Calculated properties

| compound | system | theory | remark | transition-state energy relative to the separated reactants [eV] | ΔE‡ (from the adsorbed state) [eV] | inhibitor-induced shift in transition-state energy (inhibited minus uninhibited surface, each at its best site) [eV] |
|---|---|---|---|---|---|---|
| amorphous SiO2 with 4.1 OH per nm² | reaction O-H* + Ru(tmm)(CO)3 → O-Ru(CO)3(tmm·H)* (Ru(tmm)(CO)3 = tricarbonyl(trimethylenemethane)ruthenium) at a full inhibitor layer of (3-aminopropyl)triethoxysilane (bound by APTES + H* → SiC7H18NO2* + C2H6O; 1.4 per nm²), 1.45 nm² cell | ωB97M-V//r²SCAN+rVV10 | not checked against measurements; an unconfirmed saddle; one patch of a glass that a learned potential made; the slab has a lower form | 1.26 | 1.93 | 1.13 |